Calculated properties

heavily zinc-doped germanium (Fd-3m, 3.12% of sites substituted, 1.4×10²¹ cm⁻³), periodic array of neutral dopants, at the undoped r2SCAN lattice, no spin-orbit coupling, conduction band edge taken at L
functional: HSE06 on r²SCAN geometries
remark: this method missed its lab check; the Fermi level is uncertain
blue shift of the absorption edge: 1.202 eV

InGaZnO4 (R3m) with [Hf_In] = 4.9×10²⁰ cm⁻³ (4% of all In sites), crystal with Ga and Zn in separate layers, periodic array of neutral dopants, at the undoped r2SCAN lattice, site symmetry 3m, no spin-orbit coupling
functional: DFT-r2SCAN
remark: the same calculation in HSE06 missed its lab check; another form is close in energy, and other methods may prefer it
rigid-band blue shift of the absorption edge of the undoped host at the same electron density: 0.794 eV
rigid-band conductivity effective mass of the pure host at the same free-electron density: 0.354 m0
bare plasma energy for the same number of electrons in the rigid bands of the undoped host: 1.38 eV

CdS:Cl (wurtzite, P63mc) with Cl_S on 6.25% of the S sublattice, 1.2×10²¹ cm⁻³, periodic array of neutral dopants, at the undoped r2SCAN+rVV10 lattice, no spin-orbit coupling
functional: LAK on r²SCAN geometries
remark: the same calculation in HSE06 missed its lab check
rigid-band blue shift of the absorption edge of the undoped host at the same electron density: 1.521 eV
rigid-band conductivity effective mass of the pure host at the same free-electron density: 0.508 m0
bare plasma energy for the same number of electrons in the rigid bands of the undoped host: 1.84 eV

GaSb (F-43m) with Si on 6.25% of the Sb sites (1.1×10²¹ cm⁻³), periodic array of neutral dopants, at the undoped r2SCAN+rVV10 lattice, no spin-orbit coupling
functional: TASK on r²SCAN geometries
remark: the same calculation in HSE06 missed its lab check
blue shift of the absorption edge: 0.746 eV
hole optical mass: 0.338 m0
unscreened plasma frequency: 2.12 eV

c-Ge (Fd-3m) at a substitutional Mg doping level of 6.8×10²⁰ cm⁻³ (atomic fraction 1.56%), periodic array of neutral dopants, at the undoped r2SCAN lattice, no spin-orbit coupling, conduction band edge taken at L
functional: HSE06 on r²SCAN geometries
remark: this method missed its lab check; the band is ill-defined at some k-points; the Fermi level is uncertain
blue shift of the absorption edge: 0.620 eV

InGaZnO4 (R3m) with [Ge_Ga] = 4.9×10²⁰ cm⁻³ (4% of all Ga sites), crystal with Ga and Zn in separate layers, periodic array of neutral dopants, at the undoped r2SCAN lattice, no spin-orbit coupling
functional: LAK on r²SCAN geometries
remark: the same calculation in HSE06 missed its lab check
rigid-band blue shift of the absorption edge of the undoped host at the same electron density: 0.766 eV
rigid-band conductivity effective mass of the pure host at the same free-electron density: 0.359 m0
bare plasma energy for the same number of electrons in the rigid bands of the undoped host: 1.37 eV

MgZnO2:In (space group Pmc2₁) with In substituting 12.5% of Mg, [In_Mg] = 2.6×10²¹ cm⁻³, ordered alloy, periodic array of neutral dopants, at the undoped r2SCAN lattice, no spin-orbit coupling
functional: TASK on r²SCAN geometries
remark: the same calculation in HSE06 missed its lab check
rigid-band blue shift of the absorption edge of the undoped host at the same electron density: 1.508 eV
rigid-band conductivity effective mass of the pure host at the same free-electron density: 0.599 m0
bare plasma energy for the same number of electrons in the rigid bands of the undoped host: 2.47 eV

crystalline InGaZnO4 (R3m) at a substitutional Re doping level of 1.4×10²¹/cm³ (Zn-site fraction 11.1%), crystal with Ga and Zn in separate layers, periodic array of neutral dopants, at the undoped r2SCAN lattice, site symmetry 1, no spin-orbit coupling
functional: DFT-r2SCAN
remark: the same calculation in HSE06 missed its lab check; another form is close in energy, and other methods may prefer it
rigid-band blue shift of the absorption edge of the undoped host at the same electron density: 1.350 eV
rigid-band conductivity effective mass of the pure host at the same free-electron density: 0.467 m0
bare plasma energy for the same number of electrons in the rigid bands of the undoped host: 2.01 eV